crystal	symmetry	method	result
AlPSe₄	P222, orthorhombic	r2SCAN+rVV10	valence-band separation Ev1 − Ev2 0.48 eV
Zr2FeP2	C2/m	r2SCAN	number of electrons in occupied 4d states per Zr atom 3.2; normalized first moment of the occupied Zr 4d projected density of states about EF -3.08 eV; number of electrons in occupied 3d states per Fe atom 7.0; normalized first moment of the occupied Fe 3d projected density of states about EF -2.09 eV; number of electrons in occupied 3p states per P atom 3.8; normalized first moment of the occupied P 3p projected density of states about EF -4.37 eV
TiNb2	C2/m	r2SCAN	450 nm reflectance 55 %; 550 nm reflectance 59 %; 633 nm reflectance 62 %; 650 nm reflectance 63 %
Ag₅Au₃	I-4m2, tetragonal	r2SCAN	number of electrons in occupied 4d states per Ag atom 9.9; normalized first moment of the occupied Ag 4d projected density of states about EF -4.68 eV; number of electrons in occupied 5d states per Au atom 9.8; normalized first moment of the occupied Au 5d projected density of states about EF -4.30 eV